Q: What does r2SCAN meta-GGA give for Y<sub>3</sub>NiRh<sub>2</sub> (Pnma)?
A: The net spin moment is 0.0 μ_B/atom.